Calculated properties

La₂WO₆ [P2₁/c, monoclinic], N dopant on an O site (site 2 of 3), substitution level 1/24 / PBEsol / total spin magnetic moment of the cell 1 μ_B / highest spin moment of any atom 0.631 μ_B
YTi₂Ir₂ [I4/mmm, tetragonal] / SevenNet-l3i5 (machine-learned potential) (remark: doubtful: it relaxed to a cell whose proportions differ from the given one's by over 8%) / elastic constant C44 11.30 GPa / Poisson's ratio νH in the Hill approximation 0.458 / longitudinal wave velocity of the polycrystalline aggregate 3.942 km s⁻¹ / transverse acoustic velocity vT in polycrystalline form 1.103 km s⁻¹ / ΘD (elastic) 138.8 K